DFT results

| Compound | Symmetry | Case | Method | Remark | Result |
|---|---|---|---|---|---|
| Fr₂KScI₆ | Fm-3m | in the unit cell of Fr₂KYI₆ | r2SCAN | - | average nearest-neighbour interatomic distance 3.280 Å; average distance from the Sc site to its 6 nearest neighbors 2.909 Å |
| Sn₆SSe₄Te | P3m1 | - | r2SCAN | - | atomic volume 28.2 Å³/atom |
| MgBi₂O₆ | P-31m | - | PBEsol | without LO-TO splitting | highest phonon wavenumber at q = 0 (without LO–TO splitting) 550 cm⁻¹ |
| AlB₄N₅ | I-4m2 | at 10 GPa | PET-MAD-S 1.6 (machine-learned potential) | - | atomic volume 6.5 Å³/atom |
| Mg₆Ga₂N | Fm-3m | - | PBEsol | - | compression modulus 57 GPa |
| Ca₃AlN₃ | P4/mmm | +2% uniaxial strain parallel to [001] | WC | without LO-TO splitting | highest phonon wavenumber at q = 0 (without LO–TO splitting) 927 cm⁻¹ |
| C11b Cr2Al | I4/mmm | -2% uniaxial strain along [100] | PET-OMat-S (machine-learned potential) | without LO-TO splitting | highest phonon wavenumber at q = 0 (without LO–TO splitting) 375 cm⁻¹ |
| Y2Hf2O7 | C2/m | - | MACE-MPA-0 (machine-learned potential) | - | ΔEf -3.67 eV/atom |
| LaFBr₂ | P6₃/mmc | +1.5% uniaxial strain parallel to [11-20] | r2SCAN+D3(BJ) | without LO-TO splitting | highest phonon wavenumber at q = 0 (without LO–TO splitting) 308 cm⁻¹ |
| TaAl | Cmmm | - | r2SCAN | without LO-TO splitting | highest phonon wavenumber at q = 0 (without LO–TO splitting) 312 cm⁻¹ |
| Ir₂Si | Fm-3m | - | PET-OMat-S (machine-learned potential) | - | min. optical phonon freq. at Γ (imag. as negative) 136.1 cm⁻¹ |
| BaZrP₂O₈ | P-3m1 | - | r2SCAN | - | theoretical lowest direct band-gap energy E_dir 4.618 eV |
| CsRb3Br3I | Amm2 | - | PBEsol | - | ΔEf -1.81 eV/atom |
| CsLiHgF₆ | P312 | - | PBEsol+D3(BJ) | - | atomic volume 17.9 Å³/atom |
| Ca₄SnTe₅ | I4/mmm | - | r2SCAN+SOC | - | electron effective mass 0.11 m0 |
| Cd₄ZnSeTe₄ | I-4m2 | ε_biax = -2.25% in the (001) plane, all other strains zero | r2SCAN0 | - | theoretical lowest direct band-gap energy E_dir 2.489 eV |
| TiNbZn₄ | F-43m | - | HSE06 | - | density of states N(E) averaged over approximately EF ± 0.2 eV 0.706 states/eV per atom |
| ZnBAlS₄ | I-4 | - | r2SCAN | - | atomic volume 18.7 Å³/atom |
| VGeW | I4mm | - | r2SCAN+rVV10 | - | atomic volume 14.3 Å³/atom |
| ScIn₂YN₄ | R3m | - | r2SCAN | - | electron effective mass 0.43 m0 |
| Cd₆SeS₅ | P-62m | - | mBJ | - | theoretical band-gap energy 1.88 eV |
| LaPdGeP | P4/nmm | - | PBEsol | - | ΔEf -1.00 eV/atom |
| NaClF | I4/mmm | - | TPSS | - | atomic volume 18.1 Å³/atom |
| LuSbO₄ | Cmmm | - | LDA | - | min. optical phonon freq. at Γ (imag. as negative) 97.38 cm⁻¹ |